Simulation summary

r²SCAN+rVV10//rev-vdW-DF2 gives the reaction Mo(acac)* + H* → Mo* + Hacac* on Mo(321) (Hacac: acetylacetone (enol), acac: acetylacetonate) (remark: this method puts whole depositions too far uphill) a reaction energy (each species adsorbed separately) of 1.42 eV. RPBE//rev-vdW-DF2 gives the reaction Ru(cyclo[CCHCHCHCHCH])* → Ru* + cyclo[CCHCHCHCHCH]* on Ru(0001) (remark: this method puts whole depositions too far uphill) a reaction energy (each species adsorbed separately) of 0.09 eV.